According to ωB97M-V/SMD//B3LYP-D4, the first intermediate in the aqueous cleavage of the Ge-O bond of GeCl2(OH)-OGeH3 (a cluster model of GeO2) by F⁻ (3 further explicit waters, etchant at 1 mol/L, associative path; at this point: adduct) has a Ge-O Wiberg bond order (bond to the leaving group) of 0.74, a net atomic charge of the germanium centre from intrinsic atomic orbitals of 1.47 e, an IAO charge on the leaving O of -0.91 e and a Wiberg bond index (WBI) for the new Ge-F bond of 0.46.
According to DFT-PBEsol, wurtzite Al₀.₆₇Sc₀.₃₃N alloyed with In at 4.17% of the cation sites (zero stress, one Al₃₀Sc₁₆In₂N₄₈ special quasirandom structure (SQS)) has a longitudinal sound velocity v33^D of 8.17 km s⁻¹.